Relaxed structures from a DFT study of the gas-phase ligand exchange NbH3Cp2 + Al(CH3)3 → NbH3(CH3)Cp + Al(CH3)2Cp

They can include metastable forms and fragments. Learned potentials proposed many of the starting structures.

A free molecule (6 C, 11 H and 1 Nb atoms, singlet), relaxed in ωB97X-D3(BJ):
18
pbc="F F F"
Nb -0.438 0.452 -0.224
C -1.032 2.41 0.482
H -1.801 2.814 -0.205
H -1.476 2.38 1.495
H -0.19 3.128 0.496
C -0.153 -1.836 0.487
H -0.997 -2.446 0.802
C 0.397 -1.783 -0.821
H 0.037 -2.334 -1.688
C 1.491 -0.879 -0.804
H 2.127 -0.627 -1.65
C 1.625 -0.378 0.521
H 2.367 0.347 0.86
C 0.609 -0.97 1.318
H 0.433 -0.779 2.378
H -1.21 -0.132 -1.636
H 0.195 0.951 -1.762
H -1.984 -0.318 -0.048

An intermediate (1 Al, 13 C, 22 H and 1 Nb atoms, singlet), relaxed in ωB97X-D3(BJ):
37
pbc="F F F"
Nb 0.65 0.552 0.825
C 1.148 0.027 3.099
H 1.846 -0.76 3.376
C 1.474 1.393 2.87
H 2.463 1.836 2.956
C 0.269 2.093 2.571
H 0.181 3.16 2.38
C -0.797 1.153 2.624
H -1.851 1.363 2.443
C -0.253 -0.113 2.945
H -0.811 -1.043 3.04
C 0.382 -2.991 -0.729
H 1.227 -3.67 -0.858
C -0.51 -2.599 -1.72
H -0.508 -2.937 -2.758
C -1.41 -1.624 -1.176
H -2.42 -1.437 -1.559
C -1.056 -1.481 0.23
H -1.719 -1.026 0.965
C 0.041 -2.325 0.482
H 0.518 -2.492 1.447
H 2.274 1.049 0.866
H 1.896 -0.628 1.018
H 1.086 2.139 0.291
Al -0.543 0.182 -1.742
C -1.359 1.59 -0.55
H -1.214 2.048 0.435
H -1.279 2.442 -1.247
H -2.41 1.246 -0.562
C -1 0.574 -3.607
H -0.607 -0.197 -4.292
H -0.59 1.543 -3.939
H -2.092 0.616 -3.761
C 1.438 0.104 -1.482
H 1.633 -0.888 -1.921
H 1.664 0.883 -2.229
H 2.239 0.218 -0.732
